At the r2SCAN level, orthorhombic Ca3B2N4 (space group Pnnm, No. 58) shows a highest phonon frequency of 1827 cm-1, a highest longitudinal phonon frequency at gamma of 1823 cm-1, a mean phonon frequency of 462 cm-1, a Debye temperature of the mean phonon frequency of 887 K, a widest phonon gap of 612 cm-1 and a zero point energy of 86.0 meV/atom. According to r2SCAN, cubic LiGaRh4O8 (space group F-43m, No. 216) has a highest phonon frequency of 637 cm-1, a highest longitudinal phonon frequency at gamma of 637 cm-1, a mean phonon frequency of 399 cm-1, a Debye temperature of the mean phonon frequency of 766 K, a widest phonon gap of 26 cm-1 and a zero point energy of 74.3 meV/atom. At the r2SCAN level, monoclinic Gd3(BO3)2F3 (space group C2/c, No. 15) shows a highest phonon frequency of 1393 cm-1, a highest longitudinal phonon frequency at gamma of 1393 cm-1, a mean phonon frequency of 428 cm-1, a Debye temperature of the mean phonon frequency of 821 K, a widest phonon gap of 247 cm-1 and a zero point energy of 79.6 meV/atom. According to r2SCAN+rVV10, orthorhombic Ba2MgAsP (space group Cmc21, No. 36) has a highest phonon frequency of 319 cm-1, a highest longitudinal phonon frequency at gamma of 319 cm-1, a mean phonon frequency of 146 cm-1, a Debye temperature of the mean phonon frequency of 280 K, a widest phonon gap of 6 cm-1 and a zero point energy of 27.2 meV/atom. At the r2SCAN level, monoclinic Ba2NdAlO5 (space group P21, No. 4) shows a highest phonon frequency of 797 cm-1, a highest longitudinal phonon frequency at gamma of 797 cm-1, a mean phonon frequency of 291 cm-1, a Debye temperature of the mean phonon frequency of 558 K, a widest phonon gap of 75 cm-1 and a zero point energy of 54.1 meV/atom. According to r2SCAN, monoclinic SnP2O7 (space group P21/c, No. 14) has a highest phonon frequency of 1274 cm-1, a highest longitudinal phonon frequency at gamma of 1274 cm-1, a mean phonon frequency of 525 cm-1, a Debye temperature of the mean phonon frequency of 1007 K, a widest phonon gap of 236 cm-1 and a zero point energy of 97.7 meV/atom. At the r2SCAN level, tetragonal Sr5B4TeO14 (space group P4/mnc, No. 128) shows a highest phonon frequency of 1481 cm-1, a mean phonon frequency of 459 cm-1, a Debye temperature of the mean phonon frequency of 880 K, a widest phonon gap of 232 cm-1, a zero point energy of 85.3 meV/atom and an isochoric specific heat at 298 K of 0.493 J/(g K). At the r2SCAN level, P2O5 (space group Fdd2) shows a highest phonon frequency of 1410 cm-1, a highest longitudinal phonon frequency at gamma of 1410 cm-1, a mean phonon frequency of 569 cm-1, a Debye temperature of the mean phonon frequency of 1091 K, a widest phonon gap of 176 cm-1 and a zero point energy of 105.8 meV/atom. When P2O5 (amorphous) is measured, the Debye temperature is 307 K (from elastic constants). At the r2SCAN+U level, tetragonal Rb2CoF4 (space group I4/mmm, No. 139) shows a highest phonon frequency of 480 cm-1, a highest longitudinal phonon frequency at gamma of 451 cm-1, a mean phonon frequency of 195 cm-1, a Debye temperature of the mean phonon frequency of 373 K, a widest phonon gap of 0 cm-1 and a zero point energy of 36.2 meV/atom. At the r2SCAN level, C15 TiCr2 shows a highest phonon frequency of 410 cm-1, a mean phonon frequency of 248 cm-1, a Debye temperature of the mean phonon frequency of 476 K, a widest phonon gap of 0 cm-1, a zero point energy of 46.1 meV/atom and an isochoric specific heat at 298 K of 0.436 J/(g K). According to r2SCAN+rVV10, rhombohedral Na4LiCe3Se8 (space group R-3m, No. 166) has a highest phonon frequency of 228 cm-1, a mean phonon frequency of 124 cm-1, a Debye temperature of the mean phonon frequency of 238 K, a widest phonon gap of 0 cm-1, a zero point energy of 23.1 meV/atom and an isochoric specific heat at 298 K of 0.335 J/(g K). According to r2SCAN+rVV10, Cs3Y2I9 (space group P63/mmc) (remark: has imaginary modes) has a highest phonon frequency of 204 cm-1 and a highest longitudinal phonon frequency at gamma of 203 cm-1. According to r2SCAN, tetragonal TiGeSb (space group P4/nmm, No. 129) has a highest phonon frequency of 265 cm-1, a mean phonon frequency of 172 cm-1, a Debye temperature of the mean phonon frequency of 329 K, a widest phonon gap of 10 cm-1, a zero point energy of 31.9 meV/atom and an isochoric specific heat at 298 K of 0.290 J/(g K). At the r2SCAN level, AgNO3 (space group R3c) shows a highest phonon frequency of 1420 cm-1, a highest longitudinal phonon frequency at gamma of 1420 cm-1, a mean phonon frequency of 472 cm-1, a Debye temperature of the mean phonon frequency of 906 K, a widest phonon gap of 493 cm-1 and a zero point energy of 87.8 meV/atom. According to r2SCAN+U, YMnO3 (space group P63cm) has a highest phonon frequency of 759 cm-1, a mean phonon frequency of 347 cm-1, a Debye temperature of the mean phonon frequency of 666 K, a widest phonon gap of 18 cm-1, a zero point energy of 64.5 meV/atom and an isochoric specific heat at 298 K of 0.507 J/(g K). At the r2SCAN level, orthorhombic YF3 (space group Cmcm, No. 63) shows a highest phonon frequency of 506 cm-1, a highest longitudinal phonon frequency at gamma of 506 cm-1, a mean phonon frequency of 278 cm-1, a Debye temperature of the mean phonon frequency of 533 K, a widest phonon gap of 9 cm-1 and a zero point energy of 51.7 meV/atom. At the r2SCAN+rVV10 level, orthorhombic ZrTe5 (space group Cmcm, No. 63) (remark: may be too low, without LO-TO splitting) shows a highest phonon frequency of 235 cm-1. According to r2SCAN+U, monoclinic CoNbO4 (space group C2/m, No. 12) has a highest phonon frequency of 1009 cm-1, a highest longitudinal phonon frequency at gamma of 1009 cm-1, a mean phonon frequency of 430 cm-1, a Debye temperature of the mean phonon frequency of 824 K, a widest phonon gap of 13 cm-1 and a zero point energy of 79.9 meV/atom. At the r2SCAN+rVV10 level, triclinic Se2S (space group P1, No. 1) shows a highest phonon frequency of 380 cm-1, a mean phonon frequency of 162 cm-1, a Debye temperature of the mean phonon frequency of 312 K, a widest phonon gap of 49 cm-1, a zero point energy of 30.2 meV/atom and an isochoric specific heat at 298 K of 0.366 J/(g K). At the r2SCAN level, orthorhombic Sr2SnS3F2 (space group Pnma, No. 62) shows a highest phonon frequency of 427 cm-1, a mean phonon frequency of 194 cm-1, a Debye temperature of the mean phonon frequency of 372 K, a widest phonon gap of 19 cm-1, a zero point energy of 36.0 meV/atom and an isochoric specific heat at 298 K of 0.428 J/(g K). At the r2SCAN level, trigonal Tl3V5O14 (space group P31m, No. 157) shows a highest phonon frequency of 1052 cm-1, a highest longitudinal phonon frequency at gamma of 1050 cm-1, a mean phonon frequency of 355 cm-1, a Debye temperature of the mean phonon frequency of 681 K, a widest phonon gap of 121 cm-1 and a zero point energy of 66.0 meV/atom. According to r2SCAN+rVV10, trigonal EuMg2Bi2 (space group P-3m1, No. 164) (remark: may be too low, without LO-TO splitting) has a highest phonon frequency of 260 cm-1. According to r2SCAN+rVV10, SrCaAuSb (space group F-43m) has a highest phonon frequency of 195 cm-1, a highest longitudinal phonon frequency at gamma of 169 cm-1, a mean phonon frequency of 95 cm-1, a Debye temperature of the mean phonon frequency of 182 K, a widest phonon gap of 10 cm-1 and a zero point energy of 17.7 meV/atom. According to r2SCAN, monoclinic KGaCr2O8 (space group C2/m, No. 12) has a highest phonon frequency of 1048 cm-1, a highest longitudinal phonon frequency at gamma of 1048 cm-1, a mean phonon frequency of 403 cm-1, a Debye temperature of the mean phonon frequency of 773 K, a widest phonon gap of 331 cm-1 and a zero point energy of 74.9 meV/atom. According to r2SCAN+U, orthorhombic Ba2CrO4 (space group Pnma, No. 62) (remark: has imaginary modes) has a highest phonon frequency of 807 cm-1 and a highest longitudinal phonon frequency at gamma of 807 cm-1. At the r2SCAN+rVV10 level, hexagonal K6MnSe4 (space group P63mc, No. 186) shows a highest phonon frequency of 220 cm-1, a highest longitudinal phonon frequency at gamma of 220 cm-1, a mean phonon frequency of 116 cm-1, a Debye temperature of the mean phonon frequency of 222 K, a widest phonon gap of 13 cm-1 and a zero point energy of 21.5 meV/atom. According to r2SCAN+U, tetragonal spinel FeCr2O4 has a highest phonon frequency of 686 cm-1, a mean phonon frequency of 395 cm-1, a Debye temperature of the mean phonon frequency of 758 K, a widest phonon gap of 0 cm-1, a zero point energy of 73.5 meV/atom and an isochoric specific heat at 298 K of 0.570 J/(g K). In the lab, FeCr2O4 (chromite, Fd-3m) shows a Debye temperature of 695 K (from elastic constants). At the r2SCAN level, tetragonal LaZnPO (space group P4/nmm, No. 129) shows a highest phonon frequency of 547 cm-1, a highest longitudinal phonon frequency at gamma of 547 cm-1, a mean phonon frequency of 221 cm-1, a Debye temperature of the mean phonon frequency of 424 K, a widest phonon gap of 0 cm-1 and a zero point energy of 41.1 meV/atom. At the r2SCAN level, rhombohedral ZrNb3(PO4)6 (space group R3, No. 146) (remark: has imaginary modes; may be too low, without LO-TO splitting) shows a highest phonon frequency of 1252 cm-1. At the r2SCAN level, AgCuAl2S4 (space group I-42m) shows a highest phonon frequency of 497 cm-1, a highest longitudinal phonon frequency at gamma of 495 cm-1, a mean phonon frequency of 239 cm-1, a Debye temperature of the mean phonon frequency of 459 K, a widest phonon gap of 44 cm-1 and a zero point energy of 44.5 meV/atom. According to r2SCAN, Mg2CdZnS4 (space group I-42m) has a highest phonon frequency of 404 cm-1, a highest longitudinal phonon frequency at gamma of 404 cm-1, a mean phonon frequency of 221 cm-1, a Debye temperature of the mean phonon frequency of 424 K, a widest phonon gap of 17 cm-1 and a zero point energy of 41.1 meV/atom. According to r2SCAN, monoclinic Mg3Al2N4 (space group C2/c, No. 15) has a highest phonon frequency of 867 cm-1, a highest longitudinal phonon frequency at gamma of 867 cm-1, a mean phonon frequency of 437 cm-1, a Debye temperature of the mean phonon frequency of 839 K, a widest phonon gap of 0 cm-1 and a zero point energy of 81.3 meV/atom.